Simulation summary

- C13H14N2 [P-1]: r2SCAN+rVV10 hole mass (at 22° from [110]) 4.2 m_e, hole mass (at 13° from [011]) 5.8 m_e, hole mass (at 16° from [1−11]) 13 m_e
- scheelite-type KTcO₄: r²SCAN hole mass (in the ab plane) 6.9 m_e, hole mass (along c) 10 m_e
- RbKCdSn intermetallic [Amm2, No. 38]: r²SCAN hole mass (along b) 0.56 m_e, hole mass (along a) 1.0 m_e, hole mass (along c) 2.6 m_e
- CaSe [P63/mmc]: r2SCAN+rVV10 hole mass (in the ab plane) 0.59 m_e, hole mass (along c) 0.86 m_e